First-principles data

* corundum-type Ti<sub>2</sub>O<sub>3</sub> (space group R-3c, rhombohedral), rhenium incorporated on the titanium sublattice, on 1 of 16 sublattice sites: DFT-HSE06 (remark: doubtful: it includes the strain energy of another functional's geometry) energy of substitution 5.8 eV
* rhombohedral Li<sub>2</sub>RbAsCl<sub>6</sub> (space group R-3, rhombohedral): MS-B86bl (remark: doubtful: it includes the strain energy of another functional's geometry) formation enthalpy -1.4 eV atom⁻¹
* Ag5RhCo6Al4 (space group Fmm2): DFT-r2SCAN (remark: doubtful: it relaxed to a cell whose proportions differ from the given one's by over 8%) formation enthalpy -0.1 eV atom⁻¹
* trigonal AgScP<sub>2</sub>Se<sub>6</sub> (space group P-31c, trigonal): MACE-MPA-0+D3(BJ) (machine-learned potential) mean atomic volume 23 Å^3/atom
* triclinic In<sub>2</sub>Cd<sub>2</sub>Li<sub>2</sub>Te<sub>5</sub>Se (space group P1, triclinic): DFT-HSE06 calculated band-gap energy 1.9 eV
* Ta8BiS15 (space group R3m): HSE12s electronic DOS in a window of about ±0.4 eV centered on the Fermi energy 0.411 states/eV per atom
* orthorhombic PbMo<sub>7</sub>Nb<sub>4</sub>Ti<sub>4</sub> (space group Cmmm, orthorhombic), intermediate pair: r2SCAN+SOC electronic DOS in a window of about ±0.4 eV centered on the Fermi energy 0.922 states/eV per atom
* tetragonal NbTaVC<sub>3</sub> (space group I4mm, tetragonal), (110)-oriented surface, 4.4-Å-thick slab: DFT-PBEsol WF 3.6 eV
* TaW2MoAs6 (space group Cm), neutral W vacancy (6-fold site), 30-atom cell: MS-PBEl electronic DOS in a window of about ±0.4 eV centered on the Fermi energy 0.407 states/eV per atom
* tetragonal Mo<sub>4</sub>Nb (space group I4/m, tetragonal): DFT-HSE06 (remark: doubtful: it includes the strain energy of another functional's geometry) formation enthalpy -0.1 eV atom⁻¹
* trigonal SnCdPbS<sub>3</sub> (space group P3m1, trigonal), (11-20)-oriented surface, 8.1-Å-thick slab: MS0 (remark: doubtful: it includes the strain energy of another functional's geometry) surface formation energy 0.2 J m⁻²
* orthorhombic Ga<sub>2</sub>AuRhSr (space group Cmme, orthorhombic), cobalt incorporated on the rhodium sublattice, on 1 of 6 sublattice sites: DFT-r2SCAN energy of substitution 1.7 eV
* orthorhombic TaAsSe (space group Immm, orthorhombic): DFT-PBEsol electronic DOS in a window of about ±0.4 eV centered on the Fermi energy 0.539 states/eV per atom
* RbNaCdO2 (space group C2/c), (001) surface, 9.6 Å film: DFT-r2SCAN calculated smallest direct gap 1.725 eV
* monoclinic GaNaAs (space group C2/m, monoclinic), (001)-oriented surface, 14.2-Å-thick slab: vdW-DF-C09 (remark: doubtful: it includes the strain energy of another functional's geometry) surface formation energy 0.3 J m⁻²
* rhombohedral InSbSeTe<sub>2</sub> (space group R-3m, rhombohedral), nanosheet, 2-layer: rev-vdW-DF2 IP 4.9 eV